Computed values

compound & symmetry & system & method & result \\
\hline
GaAl$_{3}$N$_{3}$As & Cm, #8 & at a pressure of 2 GPa & LAK & density of states within about 0.2 eV of the Fermi level 0.057 states/eV per atom \\
ZrW$_{2}$S$_{2}$Se$_{4}$ & P$\bar{3}$m1, #164 & - & optB88-vdW & volume 21.7 Å³/atom \\